DFT results

PBEsol on HSE06 bands + spin-orbit coupling gives AlB₂N₃ (space group I4̄m2, tetragonal) an isotropically averaged electron mobility μe at room temperature of 540.6 cm² V⁻¹ s⁻¹, an in-plane (basal) electron mobility at room temperature of 492.6 cm² V⁻¹ s⁻¹, an electron mobility (∥ c, 300 K) of 636.8 cm² V⁻¹ s⁻¹, an electron mobility at room temperature averaged over directions in the strained plane of 492.6 cm² V⁻¹ s⁻¹, a mobility of electrons along the normal to the strained plane at room temperature of 636.8 cm² V⁻¹ s⁻¹ and a hole mobility at room temperature averaged over x, y and z of 80.53 cm² V⁻¹ s⁻¹.